First-principles data

* scission of surface-bound CH₂OH into surface-bound CH₂ and OH on Rh(100): rev-vdW-DF2 C-O bond length in the transition state (breaking bond) 1.95 Å, magnitude of the TS imaginary frequency with the slab atoms held fixed 370 1/cm, total net Bader charge of the adsorbed species in the TS geometry -0.42 e, ΔZPE‡ (forward) -0.14 eV